211 MAX phase AlTi2C
functional: DFT (PBEsol)
DOS within ~0.4 eV of E_F: 0.389 states/eV per atom

PdF3 (palladium fluoride) (P321, No. 150)
functional: PET-MAD-S 1.6 (machine-learned potential)
ΔE_f: -1.40 eV per atom
experiment: Pd2F6 (R-3): formation enthalpy = -967.4 kJ/mol (298.15 K, fluorine bomb calorimetry)

AlGa5MgN2P5 (P1, No. 1), middle pair
functional: WC
remark: doubtful: it includes the strain energy of another functional's geometry
pair binding energy (negative = bound): -0.783 eV

Ga-Al compound GaAl5 (P-6m2, No. 187), (11-20) slab, d_slab = 5.7 Å
functional: HISS+SOC
calculated band gap: 0.00 eV